amorphous InGaZnO₄ with a surface OH density of 6.9 nm⁻², surface Ga atom (bonded to H and 3 O; 1.0 Å below the adsorbate-free surface's top heavy atom) beside reacted B2H6 (split into B2H5 (on O) and H (on Ga)), adsorbed at an areal density of 0.86/nm² by r2SCAN ΔSCF on r2SCAN+rVV10 geometries (remark: its lab check passed, but had no case like this; one small patch, and a learned potential made the glass; the surface is metastable, as it has a lower form; other products may be lower) => core-level Ga 2p3/2 binding-energy shift (relative to the substrate's own line) 0.27 eV, initial-state part of the Ga 2p3/2 shift (relative to the substrate's own line) 0.00 eV, final-state (screening) part of the Ga 2p3/2 shift (relative to the substrate's own line) 0.27 eV
pristine GaN (101̄0) facet, surface Ga atom (bonded to 3 N, and to Br of the adsorbate; 0.1 Å above the adsorbate-free surface's top heavy atom) beside reacted HBr (split into Br (on Ga) and H (on N)), adsorbed at an areal density of 1.01/nm² by HSE06 ΔSCF on r2SCAN+rVV10 geometries (remark: its lab check passed, but had no case like this; other products may be lower) => core-level Ga 2p3/2 binding-energy shift (relative to the substrate's own line) 0.63 eV